At the GGA-PBEsol level, Mg diffusion along the symmetric tilt grain boundary of hcp Ru with boundary plane (11-21) and tilt axis [1-100] (remark: the same calculation in r2SCAN missed its lab check) shows a migration barrier of the pair of substitutional Mg and a vacancy on Ru sites (along [1-100]) of 1.65 eV and a migration barrier of the pair of substitutional Mg and a vacancy on Ru sites (along [11-2-6]) of 1.65 eV.